Crystal	Space group	System	Functional	Remark	Result
YLaSiGeO7	#1	biaxial ε_∥ = +1.2%, (010) plane	DFT (PBEsol)	doubtful	orientationally averaged effective hole mass (harmonic average) 2.426 m0
HfWO4	#123	biaxial ε_∥ = +2%, (110) plane	RPBE	-	electronic DOS in a window of about ±0.2 eV centered on the Fermi energy 0.900 states/eV per atom; E(ε) − E(0) 13.13 meV per atom; avg. in-plane stress (+ = tension) 10.30 GPa
In6GaP5As2	I4mm	+2.4% biaxial strain in the (001) plane	DFT (PBEsol)	-	volume per atom 21.2 Å3/atom
SnSi5Ge6	#6	-	DFT (LDA)	doubtful: it includes the strain energy of another functional's geometry	formation energy per atom 0.06 eV/atom